Q: What does DFT-PBEsol give for tetragonal MgSrZn2O4 (#121)?
A: The average volume per atom is 12.6 A^3/atom.

Task: estimate the DFT-r2SCAN result for orthorhombic TaNb2W2Mo (#65).
Answer: average volume per atom 16.7 A^3/atom

Q: What does N12 give for tetragonal RuCu8 (#139) (under 6 GPa pressure)?
A: The average volume per atom is 11.5 A^3/atom.

Task: estimate the PET-MAD-S 1.6 (machine-learned potential) result for tetragonal HfTiSb (#129).
Answer: average volume per atom 20.1 A^3/atom

Q: What does DFT-PBEsol give for CaAu4Sb (F-43m)?
A: The average volume per atom is 20.3 A^3/atom.

Task: estimate the TM result for monoclinic Ag2Hf2NbPO10 (#5).
Answer: average volume per atom 13.6 A^3/atom

Task: estimate the HSEsol result for Li2AuCl (Fm-3m).
Answer: average volume per atom 17.6 A^3/atom

Q: What does DFT (LDA) give for hexagonal YWB4 (#191)?
A: The average volume per atom is 9.6 A^3/atom.